r2SCAN with a full core hole predicts that an O atom (neighbours Ga at 1.84 Å (which has 4 O), Ga at 1.98 Å (3 O), In at 2.22 Å (6 O); 3.14 Å from the defect) at an O vacancy (charge 0; the missing O was bonded to 1 In and 2 Ga; nearest metals In at 1.8 Å, Ga at 1.8 Å, Ga at 3.0 Å, Ga at 3.1 Å and Ga at 3.5 Å) in amorphous In-Ga oxide (In:Ga = 1:5) (1 eV broadening, energy scale calibrated to ZnO's measured peak) (remark: not checked against measurements; a learned potential made the glass) has a peak cross-section of the O K-edge absorption (1st of 3 peaks) of 1.12 Mb, a peak cross-section of the O K-edge absorption (2nd of 3 peaks) of 0.76 Mb and a peak cross-section of the O K-edge absorption (3rd of 3 peaks) of 0.45 Mb.
LAK with a full core hole on r2SCAN geometries predicts that an O atom (of a hydroxyl; neighbours Ga at 1.87 Å (which has 4 O), In at 2.17 Å (6 O); H at 0.983 Å; 0.98 Å from the defect) at interstitial H (charge +1; as a hydroxyl; nearest metals Ga at 2.3 Å, In at 2.6 Å, In at 2.8 Å, Ga at 3.1 Å and In at 3.2 Å) in non-crystalline In–Ga–Zn oxide with [In]:[Ga]:[Zn] = 2:1:1 (smeared by 1 eV, energy axis anchored to the peak position measured for ZnO) (remark: not checked against measurements; a learned potential made the glass; includes a lasting rearrangement of the glass) has a peak cross-section of the O K-edge absorption (1st of 2 peaks) of 1.46 Mb and a peak cross-section of the O K-edge absorption (2nd of 2 peaks) of 1.03 Mb.
r2SCAN with half a core hole predicts that an O atom (neighbours Ga at 1.79 Å (which has 4 O), Zn at 1.92 Å (5 O), In at 2.20 Å (6 O)) in non-crystalline In–Ga–Zn oxide with [In]:[Ga]:[Zn] = 5:1:3 (defect-free, melt-quenched sample 5, broadened by 1 eV, energy scale aligned to the experimental peak of ZnO) (remark: not checked against measurements; a learned potential made the glass) has a peak cross-section of the O K-edge absorption (1st of 2 peaks) of 1.20 Mb and a peak cross-section of the O K-edge absorption (2nd of 2 peaks) of 0.94 Mb.
r2SCAN with half a core hole gives an O atom (neighbours Ga at 1.84 Å (which has 4 O), Zn at 1.94 Å (4 O), Zn at 2.08 Å (5 O), Zn at 2.32 Å (5 O)) in amorphous Ga-Zn oxide (Ga:Zn = 1:5) (defect-free, quenched sample 3, 1 eV broadening, energy scale calibrated to ZnO's measured peak) (remark: not checked against measurements; a learned potential made the glass) a peak cross-section of the O K-edge absorption (1st of 2 peaks) of 1.00 Mb and a peak cross-section of the O K-edge absorption (2nd of 2 peaks) of 1.15 Mb.
r2SCAN with a full core hole predicts that an O atom (neighbours In at 2.19 Å (which has 6 O), In at 2.20 Å (6 O), In at 2.24 Å (6 O), In at 2.36 Å (6 O), In at 2.46 Å (6 O)) in non-crystalline In–Ga–Zn oxide with [In]:[Ga]:[Zn] = 4:1:1 (defect-free, melt-quenched sample 6, broadened by 1 eV, energy scale aligned to the experimental peak of ZnO) (remark: not checked against measurements; a learned potential made the glass) has a peak cross-section of the O K-edge absorption (1st of 2 peaks) of 1.33 Mb and a peak cross-section of the O K-edge absorption (2nd of 2 peaks) of 1.12 Mb.
r2SCAN with half a core hole predicts that an O atom (of a hydroxyl; neighbours In at 2.20 Å (which has 5 O), In at 2.22 Å (5 O), In at 2.40 Å (6 O); H at 1.003 Å; 1.0 Å from the defect) at interstitial H (charge +1; as a hydroxyl; nearest metals In at 2.6 Å, Ga at 2.7 Å, In at 2.7 Å, In at 2.8 Å and In at 2.8 Å) in non-crystalline In–Ga–Zn oxide with [In]:[Ga]:[Zn] = 3:1:1 (smeared by 1 eV, energy axis anchored to the peak position measured for ZnO) (remark: not checked against measurements; a learned potential made the glass) has a peak cross-section of the O K-edge absorption (1st of 4 peaks) of 0.73 Mb, a peak cross-section of the O K-edge absorption (2nd of 4 peaks) of 0.64 Mb, a peak cross-section of the O K-edge absorption (3rd of 4 peaks) of 1.69 Mb and a peak cross-section of the O K-edge absorption (4th of 4 peaks) of 0.44 Mb.
r2SCAN with a full core hole predicts that an O atom (of a hydroxyl; neighbours Ga at 1.88 Å (which has 4 O), Zn at 2.07 Å (5 O); H at 0.969 Å; 0.97 Å from the defect) at interstitial H (charge +1; as a hydroxyl; nearest metals Ga at 2.4 Å, Zn at 2.5 Å, Ga at 2.8 Å, Zn at 2.9 Å and Ga at 3.1 Å) in non-crystalline In–Ga–Zn oxide with [In]:[Ga]:[Zn] = 3:2:1 (smeared by 1 eV, energy axis anchored to the peak position measured for ZnO) (remark: not checked against measurements; a learned potential made the glass) has a peak cross-section of the O K-edge absorption (1st of 2 peaks) of 1.60 Mb and a peak cross-section of the O K-edge absorption (2nd of 2 peaks) of 0.88 Mb.
LAK with a full core hole on r2SCAN geometries gives an O atom (neighbours Ga at 1.82 Å (which has 4 O), Ga at 1.89 Å (4 O), Zn at 2.00 Å (4 O)) in Ga-Zn-O in the amorphous phase (Ga:Zn at. ratio 1:2) (defect-free, melt-quenched sample 5, broadened by 1 eV, energy scale aligned to the experimental peak of ZnO) (remark: not checked against measurements; a learned potential made the glass) a peak cross-section of the O K-edge absorption (1st of 3 peaks) of 1.09 Mb, a peak cross-section of the O K-edge absorption (2nd of 3 peaks) of 0.61 Mb and a peak cross-section of the O K-edge absorption (3rd of 3 peaks) of 0.40 Mb.
LAK with a full core hole on r2SCAN geometries gives an O atom (of a hydroxyl; neighbours Zn at 2.12 Å (which has 4 O), In at 2.29 Å (5 O), In at 2.60 Å (6 O); H at 0.986 Å; 0.99 Å from the defect) at interstitial H (charge +1; as a hydroxyl; nearest metals Zn at 2.6 Å, Zn at 2.6 Å, In at 2.8 Å, In at 2.9 Å and Ga at 3.2 Å) in low-density a-InGaZnO<sub>4</sub> (ρ = 5.24 g/cm³) (smeared by 1 eV, energy axis anchored to the peak position measured for ZnO) (remark: not checked against measurements; a learned potential made the glass) a peak cross-section of the O K-edge absorption (1st of 2 peaks) of 1.04 Mb and a peak cross-section of the O K-edge absorption (2nd of 2 peaks) of 1.18 Mb.
r2SCAN with half a core hole gives an O atom (neighbours Ga at 1.82 Å (which has 4 O), Ga at 1.93 Å (5 O), Ga at 1.95 Å (5 O)) in Ga<sub>2</sub>O<sub>3</sub> in the amorphous state (defect-free, melt-quenched sample 8, broadened by 1 eV, energy scale aligned to the experimental peak of ZnO) (remark: not checked against measurements; a learned potential made the glass) a peak cross-section of the O K-edge absorption (1st of 4 peaks) of 1.17 Mb, a peak cross-section of the O K-edge absorption (2nd of 4 peaks) of 0.94 Mb, a peak cross-section of the O K-edge absorption (3rd of 4 peaks) of 0.70 Mb and a peak cross-section of the O K-edge absorption (4th of 4 peaks) of 0.69 Mb.
LAK with a full core hole on r2SCAN geometries gives the mean spectrum of 64 random O atoms in Ga-Zn-O in the amorphous phase (Ga:Zn at. ratio 2:1) (no defects, spectrum broadened by 1 eV and calibrated in energy to the experimental ZnO peak) (remark: not checked against measurements; a learned potential made the glass) a peak cross-section of the O K-edge absorption (the only peak) of 1.06 Mb.
LAK with a full core hole on r2SCAN geometries gives an O atom (of a hydroxyl; neighbours Ga at 1.95 Å (which has 5 O), Ga at 2.06 Å (5 O), In at 2.39 Å (6 O); H at 0.973 Å; 0.97 Å from the defect) at interstitial H (charge +1; as a hydroxyl; nearest metals Ga at 2.3 Å, Ga at 2.4 Å, In at 2.8 Å, Ga at 3.0 Å and Ga at 3.0 Å) in In-Ga-O in the amorphous phase (In:Ga at. ratio 1:2) (smeared by 1 eV, energy axis anchored to the peak position measured for ZnO) (remark: not checked against measurements; a learned potential made the glass) a peak cross-section of the O K-edge absorption (1st of 2 peaks) of 1.54 Mb and a peak cross-section of the O K-edge absorption (2nd of 2 peaks) of 0.73 Mb.
r2SCAN with half a core hole gives the mean spectrum of 8 random O atoms in non-crystalline In–Ga–Zn oxide with [In]:[Ga]:[Zn] = 5:1:6 (defect-free, melt-quenched sample 7, broadened by 1 eV, energy scale aligned to the experimental peak of ZnO) (remark: not checked against measurements; a learned potential made the glass) a peak cross-section of the O K-edge absorption (1st of 2 peaks) of 0.97 Mb and a peak cross-section of the O K-edge absorption (2nd of 2 peaks) of 0.94 Mb.
r2SCAN with a full core hole gives an O atom (neighbours In at 2.09 Å (which has 6 O), In at 2.11 Å (6 O), In at 2.19 Å (5 O); 3.45 Å from the defect) at an O vacancy (charge 0; the missing O was bonded to 4 In; nearest metals In at 2.1 Å, In at 2.2 Å, In at 2.6 Å, In at 2.7 Å and Zn at 3.3 Å) in amorphous In-Zn oxide (In:Zn = 5:1) (1 eV broadening, energy scale calibrated to ZnO's measured peak) (remark: not checked against measurements; a learned potential made the glass; the structure isn't a minimum in HSE06) a peak cross-section of the O K-edge absorption (1st of 2 peaks) of 0.82 Mb and a peak cross-section of the O K-edge absorption (2nd of 2 peaks) of 0.73 Mb.
r2SCAN with a full core hole gives an O atom (of a hydroxyl; neighbours Ga at 1.86 Å (which has 4 O), In at 2.11 Å (6 O); H at 1.023 Å; 1.02 Å from the defect) at interstitial H (charge +1; as a hydroxyl; nearest metals Ga at 2.3 Å, In at 2.6 Å, In at 2.7 Å, In at 2.9 Å and In at 2.9 Å) in amorphous In-Ga-Zn oxide (In:Ga:Zn = 2:3:1) (1 eV broadening, energy scale calibrated to ZnO's measured peak) (remark: not checked against measurements; a learned potential made the glass) a peak cross-section of the O K-edge absorption (1st of 3 peaks) of 0.71 Mb, a peak cross-section of the O K-edge absorption (2nd of 3 peaks) of 0.83 Mb and a peak cross-section of the O K-edge absorption (3rd of 3 peaks) of 1.90 Mb.
r2SCAN with a full core hole predicts that an O atom (neighbours In at 2.08 Å (which has 5 O), In at 2.10 Å (6 O), In at 2.13 Å (5 O); 2.38 Å from the defect) at an O vacancy (charge +2; the missing O was bonded to 3 In and 1 Ga; nearest metals In at 2.1 Å, Ga at 2.2 Å, In at 2.3 Å, In at 2.6 Å and Ga at 3.4 Å) in In-Ga-O in the amorphous phase (In:Ga at. ratio 1:1) (smeared by 1 eV, energy axis anchored to the peak position measured for ZnO) (remark: not checked against measurements; a learned potential made the glass) has a peak cross-section of the O K-edge absorption (1st of 3 peaks) of 1.16 Mb, a peak cross-section of the O K-edge absorption (2nd of 3 peaks) of 0.54 Mb and a peak cross-section of the O K-edge absorption (3rd of 3 peaks) of 0.67 Mb.
LAK with a full core hole on r2SCAN geometries predicts that an O atom (neighbours Ga at 1.86 Å (which has 4 O), Ga at 1.89 Å (4 O), Zn at 1.99 Å (4 O); 2.47 Å from the defect) at an O vacancy (charge +2; the missing O was bonded to 2 Ga and 1 Zn; nearest metals Zn at 2.1 Å, Ga at 2.4 Å, Ga at 2.6 Å, Ga at 2.9 Å and Ga at 3.2 Å) in amorphous Ga-Zn oxide (Ga:Zn = 5:1) (1 eV broadening, energy scale calibrated to ZnO's measured peak) (remark: not checked against measurements; a learned potential made the glass) has a peak cross-section of the O K-edge absorption (1st of 3 peaks) of 1.50 Mb, a peak cross-section of the O K-edge absorption (2nd of 3 peaks) of 0.54 Mb and a peak cross-section of the O K-edge absorption (3rd of 3 peaks) of 0.42 Mb.
r2SCAN with half a core hole predicts that an O atom (neighbours Zn at 2.03 Å (which has 4 O), In at 2.10 Å (5 O), Zn at 2.10 Å (4 O), In at 2.20 Å (5 O)) in amorphous In-Zn oxide (In:Zn = 1:1) (defect-free, quenched sample 7, 1 eV broadening, energy scale calibrated to ZnO's measured peak) (remark: not checked against measurements; a learned potential made the glass) has a peak cross-section of the O K-edge absorption (1st of 4 peaks) of 0.94 Mb, a peak cross-section of the O K-edge absorption (2nd of 4 peaks) of 0.97 Mb, a peak cross-section of the O K-edge absorption (3rd of 4 peaks) of 0.75 Mb and a peak cross-section of the O K-edge absorption (4th of 4 peaks) of 0.55 Mb.
LAK with a full core hole on r2SCAN geometries gives an O atom (neighbours Zn at 1.97 Å (which has 4 O), Ga at 2.02 Å (5 O), Zn at 2.10 Å (5 O), In at 2.16 Å (6 O)) in amorphous In-Ga-Zn oxide (In:Ga:Zn = 1:3:6) (defect-free, quenched sample 5, 1 eV broadening, energy scale calibrated to ZnO's measured peak) (remark: not checked against measurements; a learned potential made the glass) a peak cross-section of the O K-edge absorption (1st of 2 peaks) of 0.88 Mb and a peak cross-section of the O K-edge absorption (2nd of 2 peaks) of 0.76 Mb.
r2SCAN with half a core hole predicts that an O atom (neighbours Zn at 2.04 Å (which has 4 O), Ga at 2.06 Å (5 O), In at 2.08 Å (6 O), Zn at 2.13 Å (5 O)) in amorphous In-Ga-Zn oxide (In:Ga:Zn = 2:1:3) (defect-free, quenched sample 6, 1 eV broadening, energy scale calibrated to ZnO's measured peak) (remark: not checked against measurements; a learned potential made the glass) has a peak cross-section of the O K-edge absorption (1st of 2 peaks) of 1.13 Mb and a peak cross-section of the O K-edge absorption (2nd of 2 peaks) of 1.27 Mb.
r2SCAN with half a core hole gives an O atom (neighbours Zn at 1.91 Å (which has 4 O), In at 2.11 Å (5 O), In at 2.14 Å (6 O), Zn at 2.26 Å (5 O)) in non-crystalline In–Ga–Zn oxide with [In]:[Ga]:[Zn] = 4:2:3 (defect-free, melt-quenched sample 5, broadened by 1 eV, energy scale aligned to the experimental peak of ZnO) (remark: not checked against measurements; a learned potential made the glass) a peak cross-section of the O K-edge absorption (1st of 2 peaks) of 0.95 Mb and a peak cross-section of the O K-edge absorption (2nd of 2 peaks) of 0.83 Mb.
r2SCAN with half a core hole predicts that an O atom (neighbours Zn at 1.99 Å (which has 4 O), Zn at 2.00 Å (4 O), Zn at 2.06 Å (4 O), In at 2.08 Å (5 O)) in In-Zn-O in the amorphous phase (In:Zn at. ratio 1:5) (defect-free, melt-quenched sample 3, broadened by 1 eV, energy scale aligned to the experimental peak of ZnO) (remark: not checked against measurements; a learned potential made the glass) has a peak cross-section of the O K-edge absorption (1st of 3 peaks) of 0.92 Mb, a peak cross-section of the O K-edge absorption (2nd of 3 peaks) of 1.38 Mb and a peak cross-section of the O K-edge absorption (3rd of 3 peaks) of 0.43 Mb.
r2SCAN with a full core hole gives an O atom (neighbours In at 2.05 Å (which has 5 O), In at 2.11 Å (6 O), In at 2.12 Å (5 O)) in In-Ga-O in the amorphous phase (In:Ga at. ratio 3:1) (defect-free, melt-quenched sample 8, broadened by 1 eV, energy scale aligned to the experimental peak of ZnO) (remark: not checked against measurements; a learned potential made the glass) a peak cross-section of the O K-edge absorption (1st of 5 peaks) of 1.13 Mb, a peak cross-section of the O K-edge absorption (2nd of 5 peaks) of 0.88 Mb, a peak cross-section of the O K-edge absorption (3rd of 5 peaks) of 0.53 Mb, a peak cross-section of the O K-edge absorption (4th of 5 peaks) of 0.48 Mb and a peak cross-section of the O K-edge absorption (5th of 5 peaks) of 0.50 Mb.
LAK with a full core hole on r2SCAN geometries predicts that an O atom (neighbours Zn at 1.92 Å (which has 4 O), Zn at 1.94 Å (5 O), In at 2.12 Å (5 O), In at 2.23 Å (6 O)) in In-Zn-O in the amorphous phase (In:Zn at. ratio 1:3) (defect-free, melt-quenched sample 7, broadened by 1 eV, energy scale aligned to the experimental peak of ZnO) (remark: not checked against measurements; a learned potential made the glass) has a peak cross-section of the O K-edge absorption (1st of 2 peaks) of 0.99 Mb and a peak cross-section of the O K-edge absorption (2nd of 2 peaks) of 0.93 Mb.